Calculated properties

Compound, Space group, Case, Theory, Remark, Result
GeSi2, #6, "Va_Ge^{×} (site 2 of 4), 24-atom cell", GFN1-xTB (tight binding), -, calculated highest occupied to lowest unoccupied eigenvalue gap 0.000 eV
D03 TaW3, -, "(110) face, 9.0 Å film", GGA-PBEsol, doubtful: it includes the strain energy of another functional's geometry, surface energy 3.40 J m⁻²
Si3C, #160, "(11-20) face, 6.8 Å film", GGA-PBE, -, mean nearest-neighbour (NN) spacing 1.987 angstrom; slab thickness between the outermost nuclei 6.522 angstrom; shortest nearest-neighbor distance 1.839 angstrom
rutile-type ruthenium oxide, -, "(001) face, 7.7 Å film", CHGNet 0.3.0 (machine-learned potential), -, surface energy 1.18 J m⁻²